Calculated properties

compound & space group & functional & lowest zone-center optical phonon frequency (negative if imaginary) [1/cm] \\
\hline
InYAl2N4 & P-42m & rev-vdW-DF2 & 133.2 \\
CoPtNi & I4mm & PET-OMat-S (machine-learned potential) & 130.6 \\